Compound  Functional  Remark  Result
Langmuir–Hinshelwood step cyclo[C(C(C)(CH3))CCHC(CH3)(O)CHCH](a) + O(a) → cyclo[C(C(C)(CH2))CCHC(CH3)(O)CHCH](a) + OH(a) over Ru(10-11)  harmonic transition-state theory on rev-vdW-DF2  this method missed its lab check on barriers  log10 of the forward rate constant in s⁻¹ (200 °C, per site at unit coverages) -1.4; log10 of the forward rate constant in s⁻¹ (300 °C, per site at unit coverages) 1.1; log10 of the forward rate constant in s⁻¹ (400 °C, per site at unit coverages) 2.8; log10 of the backward rate constant in s⁻¹ (300 °C, per site at unit coverages) 3.8
decomposition of surface-bound NH2 to NH* and H* on Ru/Si-terminated CsCl-type RuSi (110)  harmonic transition-state theory on optB88-vdW//rev-vdW-DF2  the same calculation in rev-vdW-DF2 missed its lab check on barriers  log10 of the forward rate constant in s⁻¹ (200 °C) 2.9; log10 of the forward rate constant in s⁻¹ (300 °C) 4.7; log10 of the forward rate constant in s⁻¹ (400 °C) 6.0; log10 of the backward rate constant in s⁻¹ (300 °C, per site at unit coverages) 3.7
loss of one H atom from adsorbed CH3C(CH3)O to the N/Ti-terminated TiN(100) surface, leaving CH3C(CH2)O* and H*  harmonic transition-state theory on RPBE//rev-vdW-DF2  -  log10 of the forward rate constant in s⁻¹ (200 °C) 5.0; log10 of the forward rate constant in s⁻¹ (300 °C) 6.6; log10 of the forward rate constant in s⁻¹ (400 °C) 7.7; log10 of the backward rate constant in s⁻¹ (300 °C, per site at unit coverages) 5.6; log10 of the reaction probability per collision from the gas (300 °C) -12.4
loss of one H atom from adsorbed CH3C(CH)NCCH to the Co/Si-terminated CoSi(100) surface, leaving CH3C(C)NCCH* and H*  harmonic transition-state theory on optB88-vdW//rev-vdW-DF2  the same calculation in rev-vdW-DF2 missed its lab check on barriers  log10 of the forward rate constant in s⁻¹ (200 °C) 0.2; log10 of the forward rate constant in s⁻¹ (300 °C) 2.5; log10 of the forward rate constant in s⁻¹ (400 °C) 4.1; log10 of the backward rate constant in s⁻¹ (300 °C, per site at unit coverages) 7.3
bond scission of adsorbed CCHCHCHCO that gives CCHCHCHC* and O* on rhodium (111)  harmonic transition-state theory on rev-vdW-DF2  this method missed its lab check on barriers  log10 of the forward rate constant in s⁻¹ (200 °C) -1.0; log10 of the forward rate constant in s⁻¹ (300 °C) 1.5; log10 of the forward rate constant in s⁻¹ (400 °C) 3.3; log10 of the backward rate constant in s⁻¹ (300 °C, per site at unit coverages) -1.5
bond scission of adsorbed CH3CH2C(O)CCHCHCH that gives CH3CH2C(O)CCHCHC* and H* on cobalt (0001)  harmonic transition-state theory on optB88-vdW//rev-vdW-DF2  the same calculation in rev-vdW-DF2 missed its lab check on barriers  log10 of the forward rate constant in s⁻¹ (200 °C) 9.1; log10 of the forward rate constant in s⁻¹ (300 °C) 9.9; log10 of the forward rate constant in s⁻¹ (400 °C) 10.4; log10 of the backward rate constant in s⁻¹ (300 °C, per site at unit coverages) 8.6
elementary step Mo(NH2)Cl5* → Mo(NH2)Cl4* + Cl* on β-Mo2N(001) (Mo/N termination)  harmonic transition-state theory on RPBE//rev-vdW-DF2  -  log10 of the forward rate constant in s⁻¹ (200 °C) 11.6; log10 of the forward rate constant in s⁻¹ (300 °C) 11.9; log10 of the forward rate constant in s⁻¹ (400 °C) 12.1; log10 of the backward rate constant in s⁻¹ (300 °C, per site at unit coverages) -11.0
bond scission of adsorbed CH3C(CH3)OH that gives CH3C(CH3)O* and H* on molybdenum (110)  harmonic transition-state theory on RPBE//rev-vdW-DF2  -  log10 of the forward rate constant in s⁻¹ (200 °C) 8.2; log10 of the forward rate constant in s⁻¹ (300 °C) 9.0; log10 of the forward rate constant in s⁻¹ (400 °C) 9.6; log10 of the backward rate constant in s⁻¹ (300 °C, per site at unit coverages) -3.6